First-principles data

Crystal	Space group	Functional	Mean electron mass [electron masses]
NaLi2Nb3N6	C2/m	r²SCAN	0.65
C15H11ClO4	P21	r2SCAN+rVV10	6.90
Na₆CdBr₆Cl₂	No. 225	r2SCAN+rVV10	0.43
La₄AuO₄I₃	No. 38	r2SCAN+rVV10	0.87
Tl₂PbBe₂F₈	No. 166	r2SCAN+rVV10	1.10
diopside (CaMgSi₂O₆)	-	r²SCAN	0.46
GeB₃	No. 74	r²SCAN	0.61
SiAs₂	No. 12	r2SCAN+rVV10	0.33
SrCuP	No. 194	HSE06 + SOC	0.60
Ca2CoIrO6	P-1	r2SCAN+U	2.20
Rb2BaCu2H6	C2/m	r²SCAN	0.55
In2AlP3	I-4m2	r²SCAN	0.16
RbMnVCl₆	No. 5	r2SCAN+U+rVV10	10.00
scheelite-type LiBiMo₂O₈	No. 82	r²SCAN	1.60
BiMgCoO₅	No. 14	r2SCAN+U	0.76
Sr₉Cu₂Zn₄O₁₄	No. 12	r²SCAN	0.58